AMSET without the carriers' screening of phonons (r2SCAN's bands fitted to HSE06's, with spin-orbit coupling) run on monoclinic PbSn2GeTe4 (space group No. 6) finished: AMSET-calculated mobility at 600 K for a hole concentration of 10¹⁹ cm⁻³ = 75 cm²/(V s)
AMSET without the carriers' screening of phonons (r2SCAN's bands fitted to HSE06's, with spin-orbit coupling) run on monoclinic ordered BeSiAs1.5P0.5 (space group No. 5) finished: AMSET-calculated mobility at 600 K for a hole concentration of 10¹⁹ cm⁻³ = 80 cm²/(V s)